Simulation summary

At the r²SCAN ΔSCF on r²SCAN+rVV10 geometries level, a surface Ni atom (bonded to 6 Al and 4 Ni, and to Zn of the adsorbate; 0.2 Å below the adsorbate-free surface's top heavy atom; one of 2 alike) beside reacted ZnMe2 (split into CH3Zn (on Al and Ni) and CH3 (on Al and Ni)) on clean NiAl(110) (coverage 1.08 per nm²) (remark: its lab check passed, but had no case like this; other products may be lower) shows a core-level Ni 2p3/2 binding energy (from the Fermi level, calibrated to one measured line) of 852.77 eV, a core-level Ni 2p3/2 binding-energy shift (relative to the substrate's own line) of -0.10 eV, an initial-state part of the Ni 2p3/2 shift (relative to the substrate's own line) of -0.10 eV and a final-state (screening) part of the Ni 2p3/2 shift (relative to the substrate's own line) of 0.00 eV.
At the r²SCAN ΔSCF on r²SCAN+rVV10 geometries level, a surface Ni atom (bonded to H and 5 Si, and to Si of the adsorbate; 0.2 Å above the adsorbate-free surface's top heavy atom) beside intact adsorbed SiH2(NMe2)2 on bare, unpassivated NiSi(010) (space group No. 62, Pnma setting, b shortest) (coverage 0.89 per nm²) (remark: its lab check passed, but had no case like this; the thin slab distorts; the surface is metastable, as it has a lower form; its calibration, in a metal, may not carry over) shows a core-level Ni 2p3/2 binding energy (from the Fermi level, calibrated to one measured line) of 853.22 eV.